YSn₂ (space group #63), (111) slab | r²SCAN | E_surf: 0.83 J/m²
ZnZrN₂ (space group #33), (011) slab | r²SCAN (remark: may be polar) | E_surf: 1.72 J/m²
Sr₂NbN₃ (space group #15), (010) slab | r2SCAN+rVV10 | E_surf: 0.91 J/m²
ScNi₂ (space group #227), (211) slab, spin-paired calculation | r²SCAN | E_surf: 2.10 J/m²
α-titanium, (101̄1) slab | r²SCAN | E_surf: 2.12 J/m²; vs experimental value: Ti (P63/mmc): mean surface energy = 1.7 J/m²
HoCd₃Pb (space group #74), (011) slab | r²SCAN | E_surf: 0.65 J/m²
HoIr₃Ge₇ (space group #167), (0001) slab | r2SCAN+rVV10 | E_surf: 1.56 J/m²
Ba₄SiP₄ (space group #218), (110) slab | r²SCAN (remark: perhaps lowered by a distortion) | E_surf: 0.83 J/m²
MgGa₅O₈ (space group #216), (100) slab | r²SCAN (remark: perhaps lowered by a distortion) | E_surf: 0.42 J/m²
WC-type niobium nitride (space group #187), (101̄0) slab | r²SCAN | E_surf: 2.88 J/m²
SrMo₅O₈ (space group #14), (001) slab | r²SCAN | E_surf: 1.12 J/m²
ScAsTe (space group Pnma), (102) surface | r²SCAN (remark: may be polar) | E_surf: 0.59 J/m²